1. Mn4Fe2Ga3 (space group P-3m1), (01-13) surface: r²SCAN workfunction 4.54 eV
2. Zr4PdCd (space group P4/mmm), (102) surface: PBEsol workfunction 3.99 eV
3. YNiIn2(170) slab (space group Cmcm), no spin: r²SCAN workfunction 3.49 eV
4. Ag6TlTe2(001) slab (space group P4/mmm): r²SCAN workfunction 3.86 eV
5. Fe12GaSi3(11-20) slab (space group R-3m): r²SCAN workfunction 4.73 eV
6. C15 ZrMo2(100) slab: r²SCAN workfunction 3.76 eV
7. CeMg2Si2-type BaPd2As2(112) slab: r²SCAN workfunction 3.38 eV
8. La3Ga4Ge4 (space group Immm), (114) surface: r2SCAN+rVV10 workfunction 3.92 eV
9. Ca3Zn3Ga8(123) slab (space group Immm): r²SCAN workfunction 3.93 eV
10. ZrBi(130) slab (space group Cmcm): LDA workfunction 4.35 eV
11. AgPTe(100) slab (space group Pnma): r²SCAN workfunction 4.47 eV
12. La3Pd4Ge4(103) slab (space group Immm): r²SCAN workfunction 3.11 eV